Q: What does r2SCAN molecular dynamics give for one impact of a neutral 25 eV Ar atom on amorphous SiO2 with 4.1 Si-CH3 per nm² (incident along the normal, aimed at a point 0.1 Å from the highest Si atom, on a line that passes 1.28 Å from H 1.7 Å above the top and 1.40 Å from C 0.8 Å above the top, slab at 0 K) (remark: not checked against measurements; one trajectory, not a mean; a learned potential made the glass)?
A: The off-normal exit angle of the reflected Ar projectile is 37 degrees and the angular deflection of the scattered argon from its initial direction is 143 degrees.